1. HgGeSe in Pmn2_1: r2SCAN (remark: doubtful: it relaxed to a cell whose proportions differ from the given one's by over 8%; without LO-TO splitting) highest zone-center phonon frequency 227 cm⁻¹
2. ZnCo2Sc2, film, in (100) orientation,, ca. 10 Å thick, in the ordered crystal's own setting: vdW-DF-cx density of states within about 0.2 eV of the Fermi level 0.732 states/eV per atom
3. Au2Nb in P6/mmm, Nb-site Pb, 1 in every 9 substituted: HSE06 density of states within about 0.4 eV of the Fermi level 0.369 states/eV per atom
4. Ag2RhCl6 in R-3: LDA (remark: doubtful: it includes the strain energy of another functional's geometry) formation energy -0.67 eV per atom